Simulation summary

| crystal | symmetry | observed | functional | result |
|---|---|---|---|---|
| Li3NiC4 | Immm | - | PET-OMat-S (machine-learned potential) | G$_{VRH}$ 48.36 GPa; isotropic Young's modulus in the Voigt–Reuss–Hill (VRH) scheme 117.7 GPa; Voigt-Reuss-Hill Poisson ratio ν$_{VRH}$ 0.217; v$_{L}$ (polycrystal) 7.148 km s⁻¹; speed of sound (shear waves, polycrystal) 4.299 km s⁻¹; Debye temperature from elastic constants 654.5 K |
| AlBP2 | R3m | - | optB88-vdW | G$_{VRH}$ 70.79 GPa; isotropic Young's modulus in the Voigt–Reuss–Hill (VRH) scheme 172.0 GPa; elastic modulus C$_{11}$ 188.3 GPa; elastic modulus C$_{12}$ 44.45 GPa; elastic modulus C$_{13}$ 46.57 GPa |
| InGa$_{2}$P$_{3}$ (indium gallium phosphide) | I$\bar{4}$m2 | - | r2SCAN | G$_{VRH}$ 46.71 GPa; isotropic Young's modulus in the Voigt–Reuss–Hill (VRH) scheme 117.4 GPa; elastic modulus C$_{11}$ 149.2 GPa; elastic modulus C$_{12}$ 31.94 GPa; elastic modulus C$_{13}$ 58.67 GPa |
| zinc-blende AlP | F$\bar{4}$3m | - | LDA | G$_{VRH}$ 49.36 GPa; isotropic Young's modulus in the Voigt–Reuss–Hill (VRH) scheme 124.9 GPa; elastic modulus C$_{11}$ 133.3 GPa; elastic modulus C$_{12}$ 66.37 GPa; elastic modulus C$_{44}$ 64.02 GPa |
| Sc2TiBiO6 | R3 | - | MACE-MPA-0 (machine-learned potential) | G$_{VRH}$ 49.38 GPa; isotropic Young's modulus in the Voigt–Reuss–Hill (VRH) scheme 132.2 GPa; elastic modulus C$_{11}$ 225.7 GPa; elastic modulus C$_{12}$ 124.3 GPa; elastic modulus C$_{13}$ 91.30 GPa; elastic modulus C$_{33}$ 181.4 GPa |
| Cd2Hg2S3Se | P3m1 | - | MACE-MPA-0 (machine-learned potential) | G$_{VRH}$ 13.46 GPa; isotropic Young's modulus in the Voigt–Reuss–Hill (VRH) scheme 36.80 GPa; elastic modulus C$_{11}$ 63.58 GPa; elastic modulus C$_{12}$ 39.20 GPa; elastic modulus C$_{13}$ 32.22 GPa; elastic modulus C$_{33}$ 79.56 GPa |
| intermetallic HfZrIn | Ima2 | - | PET-OMAD-S (machine-learned potential) | G$_{VRH}$ 53.45 GPa; isotropic Young's modulus in the Voigt–Reuss–Hill (VRH) scheme 136.8 GPa |
| B2 YRh | - | - | PET-OMat-S (machine-learned potential) | G$_{VRH}$ 43.59 GPa; isotropic Young's modulus in the Voigt–Reuss–Hill (VRH) scheme 115.1 GPa; elastic modulus C$_{11}$ 189.6 GPa; elastic modulus C$_{12}$ 65.03 GPa; elastic modulus C$_{44}$ 34.22 GPa; Voigt-Reuss-Hill Poisson ratio ν$_{VRH}$ 0.320 |
| Zn$_{5}$HgS$_{6}$ (zinc mercury sulfide) | P3m1 | - | PET-OMat-S (machine-learned potential) | G$_{VRH}$ 30.65 GPa; isotropic Young's modulus in the Voigt–Reuss–Hill (VRH) scheme 79.43 GPa; elastic modulus C$_{11}$ 102.4 GPa; elastic modulus C$_{12}$ 45.90 GPa; elastic modulus C$_{13}$ 39.62 GPa; elastic modulus C$_{33}$ 131.0 GPa |
| TiMoIr3Co3 | P-4m2 | - | MACE-MPA-0 (machine-learned potential) | G$_{VRH}$ 142.1 GPa; isotropic Young's modulus in the Voigt–Reuss–Hill (VRH) scheme 362.6 GPa; elastic modulus C$_{11}$ 419.0 GPa; elastic modulus C$_{12}$ 194.5 GPa; elastic modulus C$_{13}$ 198.6 GPa; elastic modulus C$_{33}$ 401.5 GPa |
| Ga$_{4}$NAs$_{2}$Sb | Pmm2 | - | PET-OMAD-S (machine-learned potential) | G$_{VRH}$ 35.09 GPa; isotropic Young's modulus in the Voigt–Reuss–Hill (VRH) scheme 91.15 GPa; Voigt-Reuss-Hill Poisson ratio ν$_{VRH}$ 0.299; theoretical Vickers hardness (H$_{v}$, empirical model) 5.299 GPa; v$_{L}$ (polycrystal) 4.630 km s⁻¹; speed of sound (shear waves, polycrystal) 2.480 km s⁻¹ |
| spinel CdCr2S4 | Fd-3m | - | SevenNet-l3i5 (machine-learned potential) | G$_{VRH}$ 26.76 GPa; isotropic Young's modulus in the Voigt–Reuss–Hill (VRH) scheme 71.98 GPa; elastic modulus C$_{11}$ 102.4 GPa; elastic modulus C$_{12}$ 65.03 GPa; elastic modulus C$_{44}$ 34.06 GPa |
| MgZn$_{4}$S$_{5}$ (magnesium zinc sulfide) | R3m | - | SevenNet-l3i5 (machine-learned potential) | G$_{VRH}$ 26.67 GPa; isotropic Young's modulus in the Voigt–Reuss–Hill (VRH) scheme 70.58 GPa; elastic modulus C$_{11}$ 109.4 GPa; elastic modulus C$_{12}$ 47.98 GPa; elastic modulus C$_{13}$ 41.44 GPa; elastic modulus C$_{33}$ 119.0 GPa |
| zinc-blende AlSb | - | shear modulus = 32.5 GPa (isotropic average), Young's modulus = 83 GPa (polycrystal, 298 K), C11 = 87.69 GPa (single crystal, 298 K), C12 = 43.41 GPa (zinc blende, 300 K), C44 = 41.55 GPa (sphalerite, 300 K, ultrasonic wave propagation) | PBEsol | G$_{VRH}$ 29.06 GPa; isotropic Young's modulus in the Voigt–Reuss–Hill (VRH) scheme 73.96 GPa; elastic modulus C$_{11}$ 81.13 GPa; elastic modulus C$_{12}$ 40.81 GPa; elastic modulus C$_{44}$ 37.12 GPa |
| InGaO$_{3}$ (indium gallium oxide) | P6$_{3}$/mmc | - | PET-MAD-S 1.6 (machine-learned potential) | G$_{VRH}$ 85.36 GPa; isotropic Young's modulus in the Voigt–Reuss–Hill (VRH) scheme 223.0 GPa; elastic modulus C$_{11}$ 295.0 GPa; elastic modulus C$_{12}$ 151.3 GPa; elastic modulus C$_{13}$ 135.1 GPa; elastic modulus C$_{33}$ 292.1 GPa |
| FeSi-type OsSi | P213 | - | CHGNet 0.3.0 (machine-learned potential) | G$_{VRH}$ 22.85 GPa; isotropic Young's modulus in the Voigt–Reuss–Hill (VRH) scheme 65.91 GPa; elastic modulus C$_{11}$ 212.5 GPa; elastic modulus C$_{12}$ 178.1 GPa; elastic modulus C$_{44}$ 27.63 GPa; Voigt-Reuss-Hill Poisson ratio ν$_{VRH}$ 0.442 |